Simulation summary

Calculations on interstitial Mo in h-BN [P63/mmc] with DD-RSH-CAM yield a nearest-neighbour Mo–N distance, charge state +3 of 2.24 angstrom, a nearest-neighbour Mo–N distance, charge state +2 of 2.25 angstrom, a nearest-neighbour Mo–N distance, charge state +1 of 2.27 angstrom, a nearest-neighbour Mo–B distance, charge state 0 of 2.28 angstrom and a nearest-neighbour Mo–B distance, charge state -2 of 2.20 angstrom.
Calculations on Mo replacing Al in wurtzite AlN [No. 186] with r2SCAN meta-GGA yield a nearest-neighbour Mo–N distance, charge state +1 of 1.98 angstrom, an off-center displacement of Mo (charge state +1) of 0.16 angstrom, a nearest-neighbour Mo–N distance, charge state -1 of 2.08 angstrom, an off-center displacement of Mo (charge state -1) of 0.15 angstrom, a nearest-neighbour Mo–N distance, charge state -2 of 2.15 angstrom and an off-center displacement of Mo (charge state -2) of 0.24 angstrom.